orthorhombic BaCu2O3 (#65)
functional: DFT (r2SCAN)
B0: 98 GPa

NaAg2(HF2)F2 (Fmm2)
functional: r2SCAN shifted to the HSE06 gap
refractive index along the a axis at 589 nm: 1.64
index of refraction along b at a wavelength of 589 nm: 1.54
c-axis refractive index at 589 nm: 1.61